Li2Pb3USe6 in No. 12 | r2SCAN+rVV10 | hole effective mass at 12° from the c axis 0.53 m0 | m* of holes at 12° from the normal to (100) 0.69 m0 | hole eff. mass (b direction) 0.98 m0
ZnHfTeO6 in No. 163 | DFT-r2SCAN | basal-plane hole effective mass 8.3 m0 | hole effective mass along the c axis 2.5 m0
MgV3O7 in No. 62 | r2SCAN+U | hole effective mass along the c axis 22 m0
CaZn(AsO4)(OH) in No. 19 | DFT-r2SCAN | a-axis hole effective mass 1.1 m0 | hole effective mass along the c axis 17 m0 | hole eff. mass (b direction) 23 m0
NaErS2 in R-3m | DFT-r2SCAN | basal-plane hole effective mass 0.69 m0 | hole effective mass along the c axis 3.4 m0
C12H16ClN3O2S in No. 2 | r2SCAN+rVV10 | hole effective mass at 20 degrees from the direction perpendicular to the ab plane 1.3 m0 | m*h (24° off [1−10]) 4.8 m0 | m* of holes at 17° from the normal to (100) 12 m0
AgMnAs2O7 in No. 5 | r2SCAN+U | m*h (12° off [101]) 1.5 m0 | hole eff. mass (b direction) 2.1 m0 | m*h (8° off [10−1]) 14 m0
Sr2AgF8 in No. 71 | DFT-r2SCAN | hole eff. mass (b direction) 10 m0
Na2MgSnBr6 in No. 146 | r2SCAN+rVV10 | basal-plane hole effective mass 6.4 m0 | hole effective mass along the c axis 4.0 m0
Y3WO6(BO3) in No. 173 | DFT-r2SCAN | basal-plane hole effective mass 7.1 m0 | hole effective mass along the c axis 1.7 m0
KCaBeCl5 in No. 15 | r2SCAN+rVV10 | m* of holes at 16° from the normal to (100) 3.1 m0 | hole effective mass at 16° from the c axis 9.7 m0 | hole eff. mass (b direction) 13 m0
Na3Al(HPO4)(PO4)(OH) in No. 12 | DFT-r2SCAN | m*h (8° off [101]) 31 m0